Calculated properties

Within HSE06 (relaxed in HSE06) + transition-state theory with r²SCAN prefactors, H at an interstitial site in amorphous Ga-Zn oxide (Ga:Zn = 1:5 at. ratio) (mean over samples) (remark: a learned potential made the glass; the activation energy is too high, to judge by measurements) is found to have a log₁₀(D / cm² s⁻¹) in charge state +1 at 100 °C of -18.0, a log₁₀(D / cm² s⁻¹) in charge state +1 at 200 °C of -14.4, a log₁₀(D / cm² s⁻¹) in charge state +1 at 300 °C of -12.1 and a log₁₀(D / cm² s⁻¹) in charge state +1 at 400 °C of -10.5.

An In atom (bonded to 5 O; 3.44 Å from the defect) at interstitial H (charge -1; as a hydroxyl; nearest metals Ga at 2.5 Å, Zn at 2.7 Å, In at 2.8 Å, In at 3.1 Å and In at 3.1 Å) in low-density amorphous InGaZnO4 (4.75 g/cm³) was studied in r2SCAN meta-GGA (remark: not checked against measurements; a learned potential made the glass; metals trap two of the electrons, and in HSE06 such forms are almost never as stable as charge +1; includes a lasting rearrangement of the glass; without the cell's charged background, about 0.2 eV higher per unit of positive charge; with the core hole its sign may differ), where its ΔEB(In 1s, initial state) with respect to the pristine-film In average equals 0.45 eV and its initial-state chemical shift of the In 1s XPS binding energy from the same atom's defect-free value equals 0.43 eV.

Within RPBE//rev-vdW-DF2, the reaction MoCl4* + SiH3* → MoCl3* + SiH3Cl* on Si-terminated hexagonal MoSi2(10-11) (remark: this method puts whole depositions too far uphill; the surface itself rearranges) is found to have an energy change of the surface reaction, each species adsorbed on its own of -0.28 eV.

Within rev-vdW-DF2, the reaction MoI* + H* → Mo* + HI* on Mo(321) (remark: this method missed its lab check; no saddle, and the path may rise further; the top lies below the separated reactants or products) is found to have an activation energy along the proposed path, from separately adsorbed reactants of 2.08 eV.

Within PBEsol ΔSCF on r²SCAN+rVV10 geometries, a Si atom (in Cl5Si2; bonded to 2 Cl and Si, and to Co of the surface) of reacted Si2Cl6 (split into Cl5Si2 (on Co) and Cl (on Co and Si)) on bare CoSi2(111), ending in a Si-Co-Si trilayer (coverage 0.91 per nm²) (remark: its lab check passed, but had no case like this; other products may be lower) is found to have a Si 2p3/2 BE (vs. EF, one-point calibration to experiment) of 100.73 eV and a Si 2p3/2 binding energy shift relative to the substrate peak of 1.16 eV.

an adlayer of SiF on W(110) (1.14 nm² cell) was studied in r²SCAN+rVV10//rev-vdW-DF2 (remark: a forced packing, past saturation), where its adlayer formation energy per adsorbate at 14.1 nm⁻², from HF(g), SiH4(g) and H2(g) equals -2.17 eV.

Within PBEsol + Landauer transport, B substituting for Si at the (101) twin boundary in C54 TiSi2 (1.24 solute atoms per nm², with a the shortest axis and c the longest) (remark: the same calculation in r2SCAN missed its lab check on pure metals' clean boundaries; may not be converged) is found to have an added area-specific resistance vs. the undoped boundary of -0.004 fΩ m², an area-specific resistance of 0.965 fΩ m², an electron reflection coefficient R (mean) of 38.3 % and an area-normalised Landauer conductance, G/A of 0.3966 ×10¹⁵ S/m².

Within rev-vdW-DF2, Sb in place of one Si atom 0.6 Å below the Ni-terminated δ-Ni2Si(100) surface (axes b < a < c, Sb relaxes off the site) (remark: this method missed its lab check on pure metals) is found to have an impurity segregation energy, E(this site) − E(same site type 3.5 Å deep) of -1.86 eV.

The recoil ejection of Cl from the surface of hydroxylated monoclinic HfO2(-111), with 2.3 terminal OH and 2.3 bridging OH per nm², then modified (OH replaced by Cl: 3.1 per nm²) (kick along the outward normal to the Cl atom, which has 2 Cl-Hf bonds to the surface and lies 0.28 Å below the highest atom, 1.31 nm² cell at 0 K, one trajectory after a recoil of 6.889 eV) was studied in r²SCAN molecular dynamics (remark: the fragment may still share charge with the slab where its flight was stopped), where its F_restoring on Cl at t = 80.75 fs equals 0.46 eV/Å.

Within PBEsol ΔSCF on r²SCAN geometries, a W atom (bonded to 2 O at 2.04 to 2.09 Å and 8 W at 2.64 to 3.26 Å; in the electrode's outer plane) in a stack of amorphous HfO2 film with W(110) top and bottom electrodes and 6.2 × 10¹⁴ cm⁻² of extra oxygen (remark: atoms' shifts narrowly missed their lab check; one small model of the interface; the stack has a lower, rebuilt form) is found to have a W 4f7/2 BE (vs. EF, calibrated to one measured line) of 31.47 eV, a relative W 4f binding energy (mean line inside the electrode set to zero) of 0.35 eV, an initial-state ΔBE(W 4f) vs. mean line in the electrode interior of 0.53 eV and a core-hole screening contribution to the W 4f binding energy shift from the average line position inside the electrode of -0.18 eV.

The reaction N-H* + SiH2I2 → N-SiH2I* + HI on a-Si3N4 with an areal density of 4.3 per nm² for NH2 and 4.3 per nm² for NH (1.16 nm² cell, gas at 10 Pa) was studied in transition-state theory on r²SCAN+rVV10 (remark: this method missed its lab check on sticking probabilities; its edge-sharing tetrahedra may be unusually reactive; one patch of a glass that a learned potential made; the adsorbed by-product has given its proton to another atom; the slab has a lower form), where its log10 of the backward rate constant (s⁻¹) at 250 °C equals 3.0.

Within transition-state theory on HSE06-D3(BJ)//r²SCAN+rVV10 with a ωB97M-V cluster correction, the reaction H2O(g) → OH* + H* (dissociative adsorption) at the two atoms of the upper terrace's last dimer (bare Si and bare Si) on otherwise H-terminated Si(001)-(2×1) with rebonded SB steps (4.73 nm² cell) (remark: r2SCAN+rVV10 missed its lab check on barriers) is found to have a log10 of the gas-surface reaction rate in s⁻¹ per free site at a reactant gas pressure of 1 Torr and 600 °C of 4.8, a log10 of the gas-surface reaction rate in s⁻¹ per free site at a reactant gas pressure of 1 Torr and 800 °C of 4.4, a log10 of the gas-surface reaction rate in s⁻¹ per free site at a reactant gas pressure of 1 Torr and 1000 °C of 4.1, a log10 of the rate constant in s⁻¹ from the adsorbed state at 400 °C of 11.3, a log10 of the rate constant in s⁻¹ from the adsorbed state at 600 °C of 11.5 and a log10 of the rate constant in s⁻¹ from the adsorbed state at 800 °C of 11.7.

An aluminum antisite on the yttrium site in Al3Y in P63/mmc, no. 194 was studied in RPBE + defect scattering theory (remark: not checked against measurements), where its orientationally averaged specific residual resistivity (dilute limit) equals 28.5 μΩ cm per at.%.

Within r2SCAN meta-GGA, sulfur on the scandium sublattice at the (113)[1-10] symmetric tilt CSL boundary (Σ = 11) in the L1_2 phase of Al3Sc (most stable site, one solute atom per 1.11 nm²) is found to have a nearest Al neighbour distance from the S solute of 2.32 Å, a nearest Sc neighbour distance from the S solute of 2.44 Å, a Bader charge on the S solute atom of -1.81 e and a Voronoi polyhedral volume of the S solute atom of 17.7 Å^3.

Within rev-vdW-DF2, PF on the Si-terminated IrSi(011) surface (axes b < a < c) is found to have a d(P_ads–Ir_surf), shortest of 2.35 Å, a d(P_ads–Si_surf), shortest of 2.43 Å and an adsorbate F–P bond length of 1.62 Å.

gaseous SeH(OiPr) (name: hydrido(isopropoxo)selenium) was studied in ωB97M-V without VV10//ωB97X-D3(BJ) (remark: not checked against measurements), where its average static electronic dipole polarizability equals 10.8 Å^3.

Hf0.5Zr0.5O2:(Sc,Ta) in the polar Pca2₁ phase, on 6.25% and 6.25% of cation sites respectively (stress-free, one quasi-random Hf14Zr14Sc2Ta2O64 cell) was studied in r²SCAN+rVV10, where its mean Born dynamical charge of Sc equals 4.03 e, its mean Born dynamical charge of Hf equals 5.26 e, its mean Born dynamical charge of Zr equals 5.34 e, its mean Born dynamical charge of Ta equals 6.23 e and its mean Born dynamical charge of O equals -2.64 e.

W_2 on the (101) surface of α-cristobalite SiO2 bearing 4.9 F atoms per nm² (lowest form found, unreacted with the surface) was studied in GGA-PBEsol (remark: the same calculation in r2SCAN+rVV10 missed its lab check; rests on an intact structure that is metastable against reacting with the surface; a cluster changed between flat and heaped in this method; the flat form isn't level), where its energy gain per atom on clustering of isolated adatoms (positive if clustering is favourable) equals 3.18 eV, its detachment energy of one atom to an isolated adatom equals 6.36 eV, its formation energy per atom relative to the bulk metal equals 5.89 eV and its cohesive energy per atom of the adsorbed cluster, including its bonding to the surface, vs. free atoms (positive = bound) equals 3.26 eV.

Within ωB97X-D3(BJ), gaseous Nb(CH3O)4(SiH3) is found to have a dipole moment of 2.22 D.

The reaction Si-H + H2 → Si-H + H2 of one molecule with one Si-H bond in a-SiN:H with 20 at.% H (Si44N62H26 model) (at one 1.45 Å bond picked as typical, with the attacked Si bonded to 1 H and 3 N, and the leaving H to 1 Si) was studied in r²SCAN+rVV10 (remark: the glass is a bond-switching model; an exchange, so it measures only a rearrangement of the glass), where its ΔE_ZPE for the reaction of the free gas with the empty glass, with the by-product removed to the gas phase equals 0.00 eV.

Within GGA-PBEsol, substitutional boron on the silicon site in WSi2 in I4/mmm, no. 139 (remark: not checked against measurements) is found to have a relative formation energy of B (most stable site = 0) under extreme W-rich conditions, at which a native defect forms at no energy cost of 0.00 eV, a relative formation energy of B (most stable site = 0) under extreme Si-rich conditions, at which a native defect forms at no energy cost of 0.10 eV and a formation energy above that of the most favorable B site, for chemical potentials at the middle of their allowed range of 0.00 eV.

Within HSE06 hybrid DFT, sodium hopping between interstitial positions in zinc-blende Si0.5Ge0.5 (an ordered alloy, path: the lowest for long-range travel, charge +1) (remark: not checked against measurements) is found to have a lowest principal value of the elastic dipole difference, saddle point minus orientation-averaged ground state (positive = expansive) of -4.5 eV, a middle eigenvalue of ΔP = P_saddle − ⟨P_ground state⟩, with ⟨ ⟩ the average over orientations (positive for lattice expansion) of 5.4 eV and a highest principal value of the activation elastic dipole tensor (saddle point minus orientation-averaged ground state, positive for expansion) of 5.4 eV.

Within r2SCAN meta-GGA, a pair made of a nitrogen-site vacancy and substitutional fluorine on the oxygen site in sinoite (Si2N2O) (charge -2) (remark: such values missed their lab check) is found to have an initial-state N 1s core-level binding energy shift relative to the pristine crystal for an atom 2.1 Å from the defect center of -1.22 eV, an initial-state N 1s core-level binding energy shift relative to the pristine crystal for an atom 2.2 Å from the defect center of -2.03 eV, an initial-state N 1s core-level binding energy shift relative to the pristine crystal for an atom 3.1 Å from the defect center of -1.55 eV, an initial-state O 1s core-level binding energy shift relative to the pristine crystal for an atom 3.1 Å from the defect center of -1.50 eV, an initial-state N 1s core-level binding energy shift relative to the pristine crystal for an atom 3.3 Å from the defect center of -1.45 eV and an initial-state N 1s core-level binding energy shift relative to the pristine crystal for an atom 3.4 Å from the defect center of -1.20 eV.

Within scalar-relativistic LDA, an isolated system of one neutral arsenic atom and one neutral tantalum atom (lowest electronic state found, relative to the separate atoms) (remark: not checked against measurements) is found to have an energy relative to the separated atoms at R = 0.8 Å of 476.9 eV and an energy relative to the separated atoms at R = 0.9 Å of 290.5 eV.